Task: estimate the r²SCAN result for CaPtSi3 (Cmmm).
Answer: magnetic moment 0.00 μB/atom

Task: estimate the DD-r2SCANH with spin-orbit coupling result for Li2HfN2 (P-3m1).
Answer: theoretical band gap 3.25 eV